Ge dangling bond (O_3≡Ge•) near the nitrided GeO<sub>2</sub>/Ge(001) interface, 5.1 Å from interface 1 on the amorphous GeO<sub>2</sub> side by HISS (remark: one site in one model; shallow levels aren't counted; the defect moves or rebonds away from this site) → q(E<sub>F</sub> = E<sub>VBM</sub>), Ge 1 e, q at E<sub>F</sub> = E<sub>CBM</sub> of Ge -1 e